{"compound": "Ba4As2Te", "space_group": "I-42d", "system": "light: 638, lifetime: 1, gap: G0W0, bands: semilocal", "method": "a photovoltaic cell's simulation (drift-diffusion, with G0W0's gap and AMSET on r²SCAN's bands)", "monochromatic cell efficiency η at 638 nm [%]": 18.0, "Voc (638 nm laser) [V]": 1.39, "zero-bias spectral responsivity (SR) at a laser wavelength of 638 nm [mA/W]": 227, "FF (laser, λ = 638 nm) [%]": 57}